DFT results

GGA-PBE gives NbWO4 (space group Pmmm) a formation energy from the elements of -2.18 eV atom⁻¹.
revPBE predicts that AlFeLa2O6 (space group R-3) (remark: not the ground state) has a calculated band gap E_g of 0.76 eV.
HSE06@PBE predicts that Ag5FCl4 (space group I4/mmm) has a calculated band gap E_g of 1.73 eV.
GGA-PBE predicts that InAlGa2Y2N6 (space group P1) ((001)-plane biaxial strain: +0.8%) has a first-shell Ga bond distance (max.) of 2.056 Å and an out-of-plane strain ε_⊥ for the (001) orientation of -0.672 %.
HSE gives YAH (AlYO3) (under 4 GPa) a calculated band gap E_g of 5.50 eV.
r2SCAN+rVV10 gives AlIn3O6 (space group R3) (+1.6% biaxial strain in the (0001) plane) a calculated band gap E_g of 1.98 eV.
PET-MAD-S 1.6 (machine-learned potential) gives SnGe3O8 (space group Cmmm) a mean atomic volume of 10.0 A^3/atom.
r²SCAN gives MoAl (space group Cmmm) a near-Fermi-level density of states (DOS, window half-width ≈ 0.2 eV) of 0.524 states/eV per atom, a mean Fermi speed of 6.651 10⁵ m/s, a G_Hill of 89.71 GPa, an aggregate Young's modulus Y (VRH) of 232.7 GPa, a Poisson's ratio (Hill) of 0.297 and a longitudinal wave velocity of the polycrystalline aggregate of 6.786 km/s.